* Rb8O3I2 [C2/m]: r²SCAN+rVV10 nearest-neighbour bond length d(Rb–O) 2.67 Å, nearest-neighbour bond length d(Rb–I) 3.62 Å
* tetragonal Ge2Sb2TiZr [No. 99]: r2SCAN average QTAIM charge of Zr 1.45 e, average QTAIM charge of Ti 1.30 e, average QTAIM charge of Ge -0.60 e, average QTAIM charge of Sb -0.77 e
* monoclinic B4BiMn3O12 [No. 5]: r²SCAN+U shifted to the HSE06 gap direct absorption edge (α = 1 μm⁻¹) 3.12 eV, calculated absorption onset energy minus bandgap 0.27 eV, direct absorption edge (α = 10 μm⁻¹) 3.98 eV, linear absorption coefficient (direct transitions, 589 nm) 0.00 per μm, photovoltaic efficiency limit of a 0.5 μm film from direct optical transitions 3.5 %
* tetragonal Li2O15P2U3 [No. 141]: r²SCAN shifted to the HSE06 gap long-wavelength refractive index 1.76, electronic dielectric constant 3.11, n at 589 nm 1.79, birefringence in the long-wavelength limit 0.101, birefringence Δn at 589 nm 0.114, V-number 33